{"formula": "tetragonal Si1 Te1 Zr1", "sg": "P4/nmm, #129", "case": "scheme: MBD-FI, parts: layers", "xc": "the tool for HSE06 with many-body dispersion", "HSE06 interlayer binding energy without van der Waals correction [meV Å⁻²]": -2.9}
{"formula": "orthorhombic Ir1 Mn1 Si1", "sg": "Pnma, #62", "case": "double counting: fixed, kelvin: 600", "xc": "r2SCAN+DMFT at 600 K with a fixed double counting", "magnetic-ion character at the poorer band edge in DMFT, set to 0 if gapless or if a wide band determines the gap [%]": 0.00}
{"formula": "monoclinic Ca1 Ge1 Hf1 O5", "sg": "C2/c, #15", "xc": "r2SCAN", "theoretical density [g/cc]": 5.81, "E_compound − E_competing phases [meV per atom]": 0, "cohesion energy [eV per atom]": 6.33}
{"formula": "orthorhombic Ge1 Tc2", "sg": "Pnma, #62", "xc": "PBEsol", "net spin moment [μ_B/atom]": 0.00}
{"formula": "monoclinic ordered BePbAs0.5P1.5", "sg": "C2, #5", "xc": "HSE06", "calculated energy band gap [eV]": 0.54}
{"formula": "orthorhombic As1 In1 O3", "sg": "Pnma, #62", "xc": "DD-r2SCANH with spin-orbit coupling", "E_g^dir − E_g (DD-r2SCANH) [eV]": 0.15}
{"formula": "tetragonal N1 Ta4 Zr1", "sg": "I4/mmm, #139", "xc": "r2SCAN", "K_0 [GPa]": 213}
{"formula": "monoclinic O12 Sb2 W3", "sg": "P21/c, #14", "xc": "HSE06", "static k value": 15.1}